Simulation summary

BiU₂SbTe₂ (P-4m2, No. 115), superlattice period 1 + 1 | TM (remark: doubtful: it includes the strain energy of another functional's geometry) | ΔH_f: -0.58 eV atom⁻¹
W2IrPt (P2/m), 4 + 4 superlattice | PBEsol | ΔH_f: -0.31 eV atom⁻¹